Cs2I4O11 (#173) | HSE06 | calculated band gap: 4.3 eV